Simulation summary

## Ge1 S2 Sr1 in Pmc21
r2SCAN meta-GGA results
atomic volume: 24 Å^3/atom